Simulation summary

Ba₆Ni₅O₁₅ (R32); HSE; calculated electronic band gap 2.40 eV
GeSb₄Se₇ (P3̄m1); r2SCAN+rVV10; K0 38 GPa
Hg₃Zn₂STe₄ (R3m); MS1 (remark: doubtful: it includes the strain energy of another functional's geometry); ΔEf -0.28 eV per atom
chalcopyrite-type CuPN₂, -0.8% biaxial strain in the (100) plane; r²SCAN (remark: doubtful); harmonic average of the effective mass of holes over crystal directions 2.044 m_e